Computed values

Crystal	Space group	Case	Method	Remark	top zone-centre optical mode [1/cm]
PtPd2Li	P4/mmm	-	PET-MAD-S 1.6 (machine-learned potential)	without LO-TO splitting	372
NbF4	I4/mmm	+2% uniaxial strain along [100]	rVV10	without LO-TO splitting	598
In2Sc3N5 (indium scandium nitride)	C2/m, monoclinic	-	r2SCAN	without LO-TO splitting	598
WPt2	I4/mmm	-	MACE-MPA-0 (machine-learned potential)	without LO-TO splitting	154